With r2SCAN meta-GGA, we obtain for Ru3PtAl4 (Pmmm) a reflectance (450 nm) of 42 %, a reflectance (550 nm) of 39 %, a reflectance (633 nm) of 37 % and a reflectance (650 nm) of 37 %. With r2SCAN meta-GGA, we obtain for Pd8Al2S (C2/m) a field gradient Vzz (Al) of 0.90 ×10²¹ V/m², a field gradient's asymmetry (Al) of 0.17, a quadrupole coupling size (Al) of 3.20 MHz, a highest NQR line (Al) of 0.955 MHz, a field gradient Vzz (S) of -0.97 ×10²¹ V/m² and a field gradient's asymmetry (S) of 0.27. With r2SCAN meta-GGA, we obtain for La3Sc2 (R-3m) a volume of 31.9 Å³ per atom. Calculations on Sr2Zn3InGe4 (P-4m2) with r2SCAN meta-GGA yield an elastic constant (C11) of 84.1 GPa, an elastic constant (C12) of 64.4 GPa, an elastic constant (C13) of 30.3 GPa, an elastic constant (C33) of 126 GPa, an elastic constant (C44) of 38.5 GPa and an elastic constant (C66) of 25.6 GPa.